DFT results

α-quartz SiO2 [P3221], complex formed by a substitutional arsenic impurity at the silicon site and an oxygen interstitial, in its lowest form at each charge by HSE (remark: not checked against measurements) → change in formation energy at a hydrostatic volume change of -1.5% (charge -1, Fermi level at the valence band top) 94 meV, change in formation energy at a hydrostatic volume change of +1.5% (charge -1, Fermi level at the valence band top) -87 meV, change in formation energy at -2% biaxial strain in the (001) plane (charge -1, Fermi level at the valence band top) 358 meV, change in formation energy at +2% biaxial strain in the (001) plane (charge -1, Fermi level at the valence band top) -321 meV, change in formation energy at -1% strain under uniaxial stress along [100] in the most favourable orientation (charge -1, Fermi level at the valence band top) 68 meV, change in formation energy at +1% strain under uniaxial stress along [100] in the most favourable orientation (charge -1, Fermi level at the valence band top) -108 meV
rutile SnO2 [P42/mnm], complex formed by a substitutional aluminum impurity at the tin site and a vacant oxygen site, in its lowest form at each charge by HSE (remark: not checked against measurements) → change in formation energy at a hydrostatic volume change of -1.5% (charge +1, Fermi level at the valence band top) -132 meV, change in formation energy at a hydrostatic volume change of +1.5% (charge +1, Fermi level at the valence band top) 112 meV, change in formation energy at -2% biaxial strain in the (001) plane (charge +1, Fermi level at the valence band top) -258 meV, change in formation energy at +2% biaxial strain in the (001) plane (charge +1, Fermi level at the valence band top) 143 meV, change in formation energy at -1% strain under uniaxial stress along [100] in the most favourable orientation (charge +1, Fermi level at the valence band top) -25 meV, change in formation energy at +1% strain under uniaxial stress along [100] in the most favourable orientation (charge +1, Fermi level at the valence band top) 16 meV
alpha-Al2O3, substitutional silver impurity at the aluminum site, in its lowest form at each charge by HSE (remark: the supercell may bias an open shell's anisotropy; not checked against measurements) → change in formation energy at a hydrostatic volume change of -1.5% (charge -1, Fermi level at the valence band top) 286 meV, change in formation energy at a hydrostatic volume change of +1.5% (charge -1, Fermi level at the valence band top) -280 meV, change in formation energy at -2% biaxial strain in the (001) plane (charge -1, Fermi level at the valence band top) 594 meV, change in formation energy at +2% biaxial strain in the (001) plane (charge -1, Fermi level at the valence band top) -800 meV, change in formation energy at -1% strain under uniaxial stress along [100] in the most favourable orientation (charge -1, Fermi level at the valence band top) 72 meV, change in formation energy at +1% strain under uniaxial stress along [100] in the most favourable orientation (charge -1, Fermi level at the valence band top) -174 meV
m-ZrO2, substitutional technetium impurity at the zirconium site, in its lowest form at each charge by HSE (remark: the supercell may bias an open shell's anisotropy; not checked against measurements) → change in formation energy at a hydrostatic volume change of -1.5% (charge +1, Fermi level at the valence band top) -123 meV, change in formation energy at a hydrostatic volume change of +1.5% (charge +1, Fermi level at the valence band top) 111 meV, change in formation energy at -2% biaxial strain in the (001) plane (charge +1, Fermi level at the valence band top) -328 meV, change in formation energy at +2% biaxial strain in the (001) plane (charge +1, Fermi level at the valence band top) 197 meV, change in formation energy at -1% strain under uniaxial stress along [100] (charge +1, Fermi level at the valence band top) -58 meV, change in formation energy at +1% strain under uniaxial stress along [100] (charge +1, Fermi level at the valence band top) 57 meV
GaN, substitutional titanium impurity at the gallium site, in its lowest form at each charge by HSE (remark: not checked against measurements) → change in formation energy at a hydrostatic volume change of -1.5% (charge 0) 65 meV, change in formation energy at a hydrostatic volume change of +1.5% (charge 0) -63 meV, change in formation energy at -2% biaxial strain in the (001) plane (charge 0) 169 meV, change in formation energy at +2% biaxial strain in the (001) plane (charge 0) -187 meV, change in formation energy at -1% strain under uniaxial stress along [100] in the most favourable orientation (charge 0) 17 meV, change in formation energy at +1% strain under uniaxial stress along [100] in the most favourable orientation (charge 0) -40 meV
β-Ga2O3 [C2/m], substitutional iron impurity at the gallium site, in its lowest form at each charge by HSE (remark: the spin is unsure; the supercell may bias an open shell's anisotropy; not checked against measurements) → change in formation energy at a hydrostatic volume change of -1.5% (charge +1, Fermi level at the valence band top) -18 meV, change in formation energy at a hydrostatic volume change of +1.5% (charge +1, Fermi level at the valence band top) 16 meV, change in formation energy at -2% biaxial strain in the (001) plane (charge +1, Fermi level at the valence band top) -62 meV, change in formation energy at +2% biaxial strain in the (001) plane (charge +1, Fermi level at the valence band top) 140 meV, change in formation energy at -1% strain under uniaxial stress along [100] (charge +1, Fermi level at the valence band top) -35 meV, change in formation energy at +1% strain under uniaxial stress along [100] (charge +1, Fermi level at the valence band top) 26 meV
CuAu-type InGaAs2, arsenic-on-gallium antisite, an ordered alloy, in its lowest form at each charge by HSE (remark: not checked against measurements) → change in formation energy at a hydrostatic volume change of -1.5% (charge 0) 71 meV, change in formation energy at -2% biaxial strain in the (001) plane (charge 0) 126 meV, change in formation energy at -1% strain under uniaxial stress along [100] of the tetragonal cell (charge 0) 17 meV, change in formation energy at +1% strain under uniaxial stress along [100] of the tetragonal cell (charge 0) -54 meV
sinoite (Si2N2O), complex formed by an oxygen-on-nitrogen antisite and a vacant silicon site, in its lowest form at each charge by HSE (remark: not checked against measurements) → change in formation energy at a hydrostatic volume change of -1.5% (charge +1, Fermi level at the valence band top) -150 meV, change in formation energy at a hydrostatic volume change of +1.5% (charge +1, Fermi level at the valence band top) 134 meV, change in formation energy at -2% biaxial strain in the (001) plane (charge +1, Fermi level at the valence band top) -692 meV, change in formation energy at +2% biaxial strain in the (001) plane (charge +1, Fermi level at the valence band top) 499 meV, change in formation energy at -1% strain under uniaxial stress along [100] (charge +1, Fermi level at the valence band top) -111 meV, change in formation energy at +1% strain under uniaxial stress along [100] (charge +1, Fermi level at the valence band top) 98 meV